Calculated properties

Formula, Case, Theory, Remark, Average DOS within approximately ±0.4 eV of the Fermi level [states/eV per atom]
LaTe3, "Se substituting for Te (4-fold site) in a sheet, 1 in 24", PBEsol, "doubtful: the cells may differ in a second way, such as a distortion that only some of them made, so their differences needn't come from the stated change", 0.578